tetragonal Nb5Mn4Fe (space group P4/mmm, No. 123)
functional: r2SCAN meta-GGA
magnetization M: 0.10 Bohr magnetons per atom

triclinic MgFe3(PO4)3 (space group P1, No. 1)
functional: r2SCAN+U
magnetization M: 0.00 Bohr magnetons per atom

Ba2ZnGa2 (space group Immm)
functional: r2SCAN meta-GGA
magnetization M: 0.12 Bohr magnetons per atom

trigonal KNaPaF6 (space group P-3, No. 147)
functional: r2SCAN meta-GGA
magnetization M: 0.00 Bohr magnetons per atom

monoclinic Sn3MoF9 (space group Cc, No. 9)
functional: r2SCAN+U
magnetization M: 0.23 Bohr magnetons per atom

Rb3Pu3SnTe8 (space group R-3m)
functional: r2SCAN+rVV10
magnetization M: 0.96 Bohr magnetons per atom

TaFe2Rh (space group P4/mmm)
functional: r2SCAN meta-GGA
magnetization M: 0.96 Bohr magnetons per atom

monoclinic Sr2AsN2 (space group C2/m, No. 12)
functional: r2SCAN meta-GGA
magnetization M: 0.00 Bohr magnetons per atom